DFT results

C10H17 (P-1) by the Bethe-Salpeter equation (on r2SCAN's bands) → lowest singlet exciton binding energy from the Bethe–Salpeter equation 0.992 eV, splitting between the lowest singlet and the lowest bright exciton 0.000 meV, energy spacing from the lowest singlet exciton (S1) to the first nondark one 0.000 meV, total oscillator strength of the lowest bright exciton 4.68 per nm³, polarization-maximized oscillator strength of the lowest bright excitonic transition 14.0 per nm³, E(S1) − E(T1) 2173.8 meV
NH4Na2Tl3Be2InAlF14 (P1, No. 1) by the Bethe-Salpeter equation (on r2SCAN's bands) → lowest singlet exciton binding energy from the Bethe–Salpeter equation 1.056 eV, E(S1) − E(T1) 1254.5 meV, polarization-maximized oscillator strength of the lowest bright excitonic transition 2.7 per nm³, total oscillator strength of the lowest bright exciton 0.91 per nm³, energy spacing from the lowest singlet exciton (S1) to the first nondark one 0.000 meV, splitting between the lowest singlet and the lowest bright exciton 0.000 meV
Ca2HBr2F (P4_2/nmc, No. 137) by the Bethe-Salpeter equation (on r2SCAN's bands) → lowest singlet exciton binding energy from the Bethe–Salpeter equation 0.755 eV, splitting between the lowest singlet and the lowest bright exciton 0.000 meV, energy spacing from the lowest singlet exciton (S1) to the first nondark one 0.000 meV, total oscillator strength of the lowest bright exciton 3.94 per nm³, polarization-maximized oscillator strength of the lowest bright excitonic transition 11.8 per nm³, E(S1) − E(T1) 404.5 meV
Na6CaPdSc2O8 (P-1, No. 2) by the Bethe-Salpeter equation (on r2SCAN's bands) → lowest singlet exciton binding energy from the Bethe–Salpeter equation 2.290 eV, E(S1) − E(T1) 445.1 meV, polarization-maximized oscillator strength of the lowest bright excitonic transition 1.8 per nm³, total oscillator strength of the lowest bright exciton 0.59 per nm³, energy spacing from the lowest singlet exciton (S1) to the first nondark one 1231 meV, splitting between the lowest singlet and the lowest bright exciton 1708 meV
Ca2PdV2O8 (P2_1/c, No. 14) by the Bethe-Salpeter equation (on r2SCAN's bands) → lowest singlet exciton binding energy from the Bethe–Salpeter equation 1.764 eV, E(S1) − E(T1) 458.0 meV, energy spacing from the lowest singlet exciton (S1) to the first nondark one 1037 meV, splitting between the lowest singlet and the lowest bright exciton 1038 meV
rutile (titanium dioxide) by the Bethe-Salpeter equation (on r2SCAN's bands) → lowest singlet exciton binding energy from the Bethe–Salpeter equation 0.229 eV, energy spacing from the lowest singlet exciton (S1) to the first nondark one 172 meV, E(S1) − E(T1) 5.1 meV; vs experiment: exciton binding energy 4 meV (rutile, 1.6 K, approximate, 1s exciton peak below main edge, wavelength-modulated optical absorption)
Pb2OF2 (P4_2/nmc, No. 137) by the Bethe-Salpeter equation (on r2SCAN's bands) → lowest singlet exciton binding energy from the Bethe–Salpeter equation 0.478 eV, splitting between the lowest singlet and the lowest bright exciton 0.000 meV, energy spacing from the lowest singlet exciton (S1) to the first nondark one 0.000 meV, total oscillator strength of the lowest bright exciton 2.25 per nm³, polarization-maximized oscillator strength of the lowest bright excitonic transition 3.4 per nm³
Rb12Th6Se19 (Cm, No. 8) by the Bethe-Salpeter equation (on r2SCAN's bands) → lowest singlet exciton binding energy from the Bethe–Salpeter equation 1.111 eV, energy spacing from the lowest singlet exciton (S1) to the first nondark one 0.000 meV, E(S1) − E(T1) 406.0 meV